Computed values

- zinc-blende InSb in F-43m, O in an interstitial position: DFT-HSE06 distance between O and its nearest neighbor Sb in the 0 charge state 1.92 Å